First-principles data

Task: estimate the DFT-r2SCAN result for ThMn2Si2 (space group I4/mmm).
Answer: magnetic moment per atom 0.00 μB/atom

Q: What does r2SCAN+rVV10 give for alpha-zirconium sulfate?
A: The magnetic moment per atom is 0.00 μB/atom.

Task: estimate the optB86b-vdW result for SnTe5 (space group P2/m).
Answer: magnetic moment per atom 0.00 μB/atom

Task: estimate the DFT-r2SCAN result for Al6S7 (space group P2_1/m).
Answer: magnetic moment per atom 0.00 μB/atom

Q: What does r2SCAN+rVV10 give for PrSmS3 (space group R-3) (remark: 4f moments left out)?
A: The magnetic moment per atom is 0.00 μB/atom.

Task: estimate the DFT-r2SCAN result for CoGa2Al6 (space group P-1).
Answer: magnetic moment per atom 0.00 μB/atom

Q: What does rev-vdW-DF2 give for AuGaSe2 (space group I-42d)?
A: The magnetic moment per atom is 0.00 μB/atom.

Q: What does HSE06+D3 give for Si3As2O9 (space group P6_3/m)?
A: The magnetic moment per atom is 0.00 μB/atom.

Task: estimate the HSE06+D3 result for BaAgSeF (space group P4/nmm).
Answer: magnetic moment per atom 0.00 μB/atom

Task: estimate the DFT-HSE06 result for LiRhTiO4 (space group Imma).
Answer: magnetic moment per atom 0.00 μB/atom

Task: estimate the r2SCAN+rVV10 result for Cs3KS4 (space group Pmm2).
Answer: magnetic moment per atom 0.00 μB/atom

Task: estimate the rev-vdW-DF2 result for Pd2AuTe6 (space group C2/m).
Answer: magnetic moment per atom 0.00 μB/atom

Task: estimate the r2SCAN+rVV10 result for InSiS3 (space group R-3).
Answer: magnetic moment per atom 0.00 μB/atom

Q: What does rev-vdW-DF2 give for Y4Bi3Te (space group I4/mmm)?
A: The magnetic moment per atom is 0.00 μB/atom.

Q: What does DFT-r2SCAN give for Pd5Ge2 (space group C2/c)?
A: The magnetic moment per atom is 0.00 μB/atom.

Task: estimate the r2SCAN+D4 result for germanium diarsenide (space group Pbam).
Answer: magnetic moment per atom 0.00 μB/atom

Q: What does revTPSS give for tungsten digermanide (space group Pnma)?
A: The magnetic moment per atom is 0.00 μB/atom.

Task: estimate the DFT-r2SCAN result for Pt2SnBi (space group P-6m2).
Answer: magnetic moment per atom 0.00 μB/atom

Task: estimate the r2SCAN+rVV10 result for Ag2HgGeSe2S2 (space group C2).
Answer: magnetic moment per atom 0.00 μB/atom

Task: estimate the DFT-r2SCAN result for ZrOsSi (space group Pnma).
Answer: magnetic moment per atom 0.00 μB/atom

Q: What does DFT-r2SCAN give for Pb15TiO17 (space group I4mm)?
A: The magnetic moment per atom is 0.00 μB/atom.

Task: estimate the DFT-r2SCAN result for SrZnGe2 (space group Cmcm).
Answer: magnetic moment per atom 0.00 μB/atom

Q: What does r2SCAN+rVV10 give for CaTh2Bi3 (space group Immm)?
A: The magnetic moment per atom is 0.00 μB/atom.

Task: estimate the HSEsol result for MgZnSi2P4 (space group I-4).
Answer: magnetic moment per atom 0.00 μB/atom

Q: What does r2SCAN+rVV10 give for Sb3OSe3 (space group P6_3/m)?
A: The magnetic moment per atom is 0.00 μB/atom.

Task: estimate the DFT-HSE06 result for Ba3AlSbO7 (space group I4mm).
Answer: magnetic moment per atom 0.00 μB/atom

Q: What does r2SCAN+U+rVV10 give for ZnMnCl4 (space group P2_1/c)?
A: The magnetic moment per atom is 0.00 μB/atom.

Q: What does r2SCAN+rVV10 give for Bi4P3S (space group Pm)?
A: The magnetic moment per atom is 0.00 μB/atom.

Q: What does DFT-r2SCAN give for WMo3 (space group Ibam)?
A: The magnetic moment per atom is 0.00 μB/atom.

Q: What does DFT-r2SCAN give for Ti3GeO8 (space group P-43m)?
A: The magnetic moment per atom is 0.00 μB/atom.

Task: estimate the DFT-r2SCAN result for SrAg2Ga (space group Pnma).
Answer: magnetic moment per atom 0.00 μB/atom

Task: estimate the r2SCANh result for K3Ta3O6(BO3)2 (space group P-62m).
Answer: magnetic moment per atom 0.00 μB/atom